Computed values

Calculations on a (001) film of SrCo4Ge6 (thickness t ≈ 8 Å (ordered-cell indices)) with vdW-DF-C09 yield an electron affinity of 4.17 eV.

Calculations on a sheet of VSn2Se6 (No. 12) (2-layer-thick film) with HSE06+D3(BJ) (remark: doubtful: this k-mesh is coarse for a metal) yield an electron affinity of 5.82 eV.